Computed values

Formula; Symmetry; measured; Method; Remark; Result
monoclinic TiWRe₂Te₈; Pm, monoclinic; -; PBE+D3(BJ); -; "ρ 9.386 g/cm³; average nearest-neighbor distance 2.707 Å; lattice constant a 6.318 Å; unit cell dimension b 3.437 Å; length of lattice vector c 13.28 Å; β (conventional cell) 94.54 degrees"
Ca2Cr2O5; Pbam; -; r²SCAN; not the ground state; "ρ 4.189 g/cm³; average nearest-neighbor distance 2.006 Å; lattice constant a 5.348 Å; unit cell dimension b 10.03 Å; length of lattice vector c 3.903 Å; mean bond length between the Cr site and its 5 nearest neighbours 1.933 Å"
zinc-blende InN; -; density 6.97 g/cm³ (cubic, X-ray), a = 4.98 Å (3C, 298 K); GGA-PBE; -; "ρ 6.637 g/cm³; average nearest-neighbor distance 2.187 Å; lattice constant a 5.052 Å; mean bond length between the In site and its 4 nearest neighbours 2.187 Å"
rhombohedral WNb₂TaSi₄; R3m, rhombohedral; -; GGA-PBE; -; "ρ 8.194 g/cm³; average nearest-neighbor distance 2.528 Å; lattice constant a 3.633 Å; length of lattice vector c 35.26 Å; mean bond length between the Si site and its 6 nearest neighbours 2.562 Å"